Simulation summary

[r²SCAN+SOC] HfPo in P63/mmc: mean density of states in a window of roughly ±0.4 eV centred on EF = 0.384 states/eV per atom
[PBEsol] D019 Ni3In, silicon substitutional on nickel, 1 in 18: mean density of states in a window of roughly ±0.4 eV centred on EF = 0.917 states/eV per atom, largest on-site spin moment = 0.000 Bohr magnetons
[PBEsol] TiTaMo2Al8 in #44: mean density of states in a window of roughly ±0.4 eV centred on EF = 0.623 states/eV per atom
[r2SCAN] MgLaSn in P63/mmc: mean density of states in a window of roughly ±0.4 eV centred on EF = 0.310 states/eV per atom
[PBEsol] RuO2 in Pa-3, C substituting for O, 1 in 16: mean density of states in a window of roughly ±0.4 eV centred on EF = 0.544 states/eV per atom
[r2SCAN] Zr4InC2Se in #187, neutral indium on the selenium site, 32-atom cell: mean density of states in a window of roughly ±0.4 eV centred on EF = 0.278 states/eV per atom
[HSE06+D3(BJ)] 2H-TaS2 in #194, lead substitutional on tantalum, 1 in 8 (remark: doubtful: the cells may differ in a second way, such as a distortion that only some of them made, so their differences needn't come from the stated change): mean density of states in a window of roughly ±0.4 eV centred on EF = 0.380 states/eV per atom
[HSE06] TiCu2 in Cmcm: mean density of states in a window of roughly ±0.4 eV centred on EF = 0.301 states/eV per atom
[MGGAC] Zr2Mo3Si4 in #14: mean density of states in a window of roughly ±0.4 eV centred on EF = 0.541 states/eV per atom
[TM] Ta3Ru4Al in P4/mmm: mean density of states in a window of roughly ±0.4 eV centred on EF = 0.593 states/eV per atom
[r²SCAN-L] PdTl2F5 in P4/mmm: mean density of states in a window of roughly ±0.4 eV centred on EF = 0.106 states/eV per atom
[LDA] TaSiGe in Fmm2: mean density of states in a window of roughly ±0.4 eV centred on EF = 0.286 states/eV per atom
[r2SCAN] auricupride (AuCu3), silver substitutional on gold, 1 in 8: mean density of states in a window of roughly ±0.4 eV centred on EF = 0.283 states/eV per atom
[optB88-vdW] Y2Pt6P in #12: mean density of states in a window of roughly ±0.4 eV centred on EF = 0.382 states/eV per atom
[r2SCAN] SrCaCo4B4 in #22: mean density of states in a window of roughly ±0.4 eV centred on EF = 0.283 states/eV per atom
[optPBE-vdW] PtAu3 in #25, nickel substitutional on gold (site 1 of 3), 1 in 24: mean density of states in a window of roughly ±0.4 eV centred on EF = 0.602 states/eV per atom
[LDA] MgIn7 in #225, neutral indium vacancy (next to 10 In and 2 Mg), 32-atom cell (remark: doubtful): mean density of states in a window of roughly ±0.4 eV centred on EF = 0.501 states/eV per atom
[HISS] TaNb14Rh in P4/mmm, neutral Nb vacancy (site 2 of 5), 32-atom cell: mean density of states in a window of roughly ±0.4 eV centred on EF = 0.834 states/eV per atom
[HSE06] IrRhNi2Al4 in #123, copper substitutional on nickel, 1 in 8: mean density of states in a window of roughly ±0.4 eV centred on EF = 0.267 states/eV per atom
[r2SCAN] SrCd2Ge2 in #139, aluminum substitutional on germanium, 1 in 10: mean density of states in a window of roughly ±0.4 eV centred on EF = 0.283 states/eV per atom
[HSE12s] chi-WCo3, niobium substitutional on tungsten, 1 in 6 (remark: doubtful: the cell isn't fully relaxed): mean density of states in a window of roughly ±0.4 eV centred on EF = 0.399 states/eV per atom, spin polarization near EF = 1.31 %, net spin magnetic moment per cell = 40.92 Bohr magnetons, largest on-site spin moment = 2.535 Bohr magnetons
[PBEsol] L10 TaIr: mean density of states in a window of roughly ±0.4 eV centred on EF = 0.739 states/eV per atom
[r²SCAN+rVV10] SrCoGe2 in #166, neutral strontium vacancy, 32-atom cell: mean density of states in a window of roughly ±0.4 eV centred on EF = 0.481 states/eV per atom, spin polarization near EF = -34.44 %, largest on-site spin moment = 1.175 Bohr magnetons
[r2SCAN] 9M-BaIrO3: mean density of states in a window of roughly ±0.4 eV centred on EF = 0.380 states/eV per atom, spin polarization near EF = -33.67 %, largest on-site spin moment = 0.683 Bohr magnetons